HSE06 (partly with r2SCAN force constants) + T-matrix and Boltzmann transport predicts that O on P's site in zinc-blende BP (F-43m) (charge +1, no free-carrier scattering, 1e20 defects/cm³) (remark: the same calculation in r2SCAN missed its lab check on dopants that give free carriers) has a κ$_{L}$ (300 K, boundary MFP 20 nm) of 27.7 W/m·K, a κ$_{L}$ (300 K, boundary MFP 100 nm) of 63.6 W/m·K and a κ$_{L}$ (300 K, boundary MFP 1000 nm) of 123 W/m·K. r2SCAN + T-matrix and Boltzmann transport gives V_O in monoclinic hafnium(IV) oxide (fourfold O site, neutral, averaged over directions) (remark: this method missed its lab check; the host's anharmonic force constants fit less well than usual; a lower structure may have been missed; this charge state may not be the stable one) a phononic thermal conductivity at 300 K with 1 × 10¹⁷ defects per cubic centimeter of 13.0 W/m·K, a lattice thermal conductivity (LTC) with 1 × 10^18 defects/cm^3 at T = 300 K of 13.0 W/m·K, a lattice thermal conductivity at 300 K for a defect concentration of 1 × 10¹⁹ cm⁻³ of 13.0 W/m·K, a k$_{ph}$ (300 K, defect conc. 1e20 cm⁻³) of 12.3 W/m·K and a 300 K lattice thermal conductivity at a defect density of 1E21 cm-3 of 8.98 W/m·K. r2SCAN + T-matrix and Boltzmann transport predicts that N on O's site in wurtzite BeO (P63mc) (charge -1, no free-carrier scattering, 1e20 defects/cm³) (remark: this method missed its lab check on dopants that give free carriers; the defect's scattering is probably a little low; the change in the bonds probably reaches beyond the atoms calculated) has a lattice thermal conductivity perpendicular to the c axis at 300 K of 300 W/m·K and a κ$_{L}$ ∥ c at 300 K of 295 W/m·K. HSE06 (partly with r2SCAN force constants) + T-matrix and Boltzmann transport predicts that potassium on the aluminum site (K$_{Al}$) in aluminium nitride (charge -2, no free-carrier scattering, averaged over directions) (remark: the same calculation in r2SCAN missed its lab check on dopants that give free carriers; the defect's scattering is probably a little low) has a phononic thermal conductivity at 300 K with 1 × 10¹⁷ defects per cubic centimeter of 338 W/m·K, a lattice thermal conductivity (LTC) with 1 × 10^18 defects/cm^3 at T = 300 K of 324 W/m·K, a lattice thermal conductivity at 300 K for a defect concentration of 1 × 10¹⁹ cm⁻³ of 256 W/m·K, a k$_{ph}$ (300 K, defect conc. 1e20 cm⁻³) of 123 W/m·K and a 300 K lattice thermal conductivity at a defect density of 1E21 cm-3 of 38.7 W/m·K. r2SCAN + T-matrix and Boltzmann transport gives Zn on Si's site in 3C-SiC (F-43m) (charge -2, no free-carrier scattering, 1e20 defects/cm³) (remark: this method missed its lab check on dopants that give free carriers; the defect's scattering is probably a little low; may not be converged in the phonon mesh) a κ$_{L}$ (300 K, boundary MFP 20 nm) of 30.0 W/m·K, a κ$_{L}$ (300 K, boundary MFP 100 nm) of 66.3 W/m·K and a κ$_{L}$ (300 K, boundary MFP 1000 nm) of 113 W/m·K. HSE06 (partly with r2SCAN force constants) + T-matrix and Boltzmann transport predicts that antimony on the boron site (Sb$_{B}$) in cubic boron monoarsenide (charge +1, 1 unpaired electron, no free-carrier scattering, 1e20 defects/cm³) (remark: the same calculation in r2SCAN missed its lab check on dopants that give free carriers; leaves out scattering by the defect's spin or reorientation; from a small supercell, whose images affect the defect strongly) has a κ$_{L}$ (300 K, boundary MFP 20 nm) of 17.9 W/m·K, a κ$_{L}$ (300 K, boundary MFP 100 nm) of 43.3 W/m·K and a κ$_{L}$ (300 K, boundary MFP 1000 nm) of 72.3 W/m·K. PBEsol (partly with r2SCAN force constants) + T-matrix and Boltzmann transport gives erbium on the zinc site (Er$_{Zn}$) in IGZO (R3m) (ordered model, charge +1, no free-carrier scattering, 1e20 defects/cm³) (remark: the same calculation in r2SCAN missed its lab check on dopants that give free carriers; the defect's scattering is probably a little low; the real, disordered material conducts heat much less well) a lattice thermal conductivity perpendicular to the c axis at 300 K of 18.6 W/m·K and a κ$_{L}$ ∥ c at 300 K of 14.6 W/m·K. HSE06 (partly with r2SCAN force constants) + T-matrix and Boltzmann transport gives interstitial Si in zinc-blende AlP (F-43m) (charge +2, no free-carrier scattering, 1e20 defects/cm³) (remark: the same calculation in r2SCAN missed its lab check on dopants that give free carriers; the defect's scattering is probably a little low; rough, as an atom is too loosely held to be harmonic) a lattice thermal conductivity at 300 K with defect scattering from force-constant changes only (defect mass neglected) of 35.7 W/m·K. PBEsol (partly with r2SCAN force constants) + T-matrix and Boltzmann transport gives Al on Ga's site in wurtzite GaN (P63mc) (neutral, 1e20 defects/cm³, averaged over directions) (remark: the same calculation in r2SCAN missed its lab check) a phonon thermal conductivity at 300 K with the defect's mass mismatch but unchanged force constants of 167 W/m·K and a κ$_{L}$ (300 K, defect IFC perturbation only) of 217 W/m·K. HSE06 (partly with r2SCAN force constants) + T-matrix and Boltzmann transport predicts that B on As's site in zinc-blende InAs (F-43m) (charge -2, no free-carrier scattering, 1e20 defects/cm³) (remark: the same calculation in r2SCAN missed its lab check on dopants that give free carriers) has a phonon thermal conductivity at 300 K with the defect's mass mismatch but unchanged force constants of 24.2 W/m·K. PBEsol (partly with r2SCAN force constants) + T-matrix and Boltzmann transport gives chlorine on the oxygen site (Cl$_{O}$) in β-gallium sesquioxide (threefold (two octahedral Ga neighbors) O site, charge +1, no free-carrier scattering, 1e20 defects/cm³, axes b < c < a) (remark: the same calculation in r2SCAN missed its lab check on dopants that give free carriers; the defect's scattering is probably a little low) a lattice thermal conductivity along the a axis at 300 K of 11.7 W/m·K, a phonon thermal conductivity in the b direction at 300 K of 18.6 W/m·K and a lattice contribution to the thermal conductivity normal to both the a and b axes at 300 K of 15.2 W/m·K. HSE06 (partly with r2SCAN force constants) + T-matrix and Boltzmann transport gives substitutional bismuth (Bi$_{Ge}$) in germanium (charge +1, no free-carrier scattering, 1e20 defects/cm³) (remark: the same calculation in r2SCAN missed its lab check on dopants that give free carriers) a κ$_{L}$ (300 K, boundary MFP 20 nm) of 7.01 W/m·K, a κ$_{L}$ (300 K, boundary MFP 100 nm) of 13.4 W/m·K and a κ$_{L}$ (300 K, boundary MFP 1000 nm) of 21.7 W/m·K. HSE06 (partly with r2SCAN force constants) + T-matrix and Boltzmann transport predicts that interstitial O in BN (F-43m) (neutral, 1e20 defects/cm³) (remark: the same calculation in r2SCAN missed its lab check; from a small supercell, whose images affect the defect strongly) has a κ$_{L}$ (300 K, boundary MFP 20 nm) of 58.9 W/m·K, a κ$_{L}$ (300 K, boundary MFP 100 nm) of 148 W/m·K and a κ$_{L}$ (300 K, boundary MFP 1000 nm) of 275 W/m·K. PBEsol (partly with r2SCAN force constants) + T-matrix and Boltzmann transport gives arsenic on the magnesium site (As$_{Mg}$) in magnesium monoxide (charge +3, no free-carrier scattering) (remark: the same calculation in r2SCAN missed its lab check on dopants that give free carriers; the defect's scattering is probably a little low) a phononic thermal conductivity at 300 K with 1 × 10¹⁷ defects per cubic centimeter of 54.2 W/m·K, a lattice thermal conductivity (LTC) with 1 × 10^18 defects/cm^3 at T = 300 K of 54.0 W/m·K, a lattice thermal conductivity at 300 K for a defect concentration of 1 × 10¹⁹ cm⁻³ of 51.8 W/m·K, a k$_{ph}$ (300 K, defect conc. 1e20 cm⁻³) of 39.4 W/m·K and a 300 K lattice thermal conductivity at a defect density of 1E21 cm-3 of 18.8 W/m·K. r2SCAN + T-matrix and Boltzmann transport gives a hydrogen interstitial defect (H$_{i}$) in c-diindium trioxide (charge +1, no free-carrier scattering, 1e20 defects/cm³) (remark: this method missed its lab check on dopants that give free carriers; the defect's scattering is probably a little low) a κ$_{L}$ (300 K, boundary MFP 20 nm) of 3.65 W/m·K, a κ$_{L}$ (300 K, boundary MFP 100 nm) of 6.08 W/m·K and a κ$_{L}$ (300 K, boundary MFP 1000 nm) of 10.2 W/m·K. HSE06 (partly with r2SCAN force constants) + T-matrix and Boltzmann transport predicts that interstitial Ni in α-Al2O3 (R-3c) (charge +2, 2 unpaired electrons, no free-carrier scattering, averaged over directions) (remark: the same calculation in r2SCAN missed its lab check on dopants that give free carriers; the defect's scattering is probably a little low; leaves out scattering by the defect's spin or reorientation) has a phononic thermal conductivity at 300 K with 1 × 10¹⁷ defects per cubic centimeter of 37.3 W/m·K, a lattice thermal conductivity (LTC) with 1 × 10^18 defects/cm^3 at T = 300 K of 37.2 W/m·K, a lattice thermal conductivity at 300 K for a defect concentration of 1 × 10¹⁹ cm⁻³ of 36.1 W/m·K, a k$_{ph}$ (300 K, defect conc. 1e20 cm⁻³) of 29.1 W/m·K and a 300 K lattice thermal conductivity at a defect density of 1E21 cm-3 of 15.6 W/m·K.